DFT results

When tetragonal SbZn2Zr(100) surface (I-4m2) (d_slab = 4.0 Å) is calculated with r2SCAN, the surface energy is 1.15 J/m².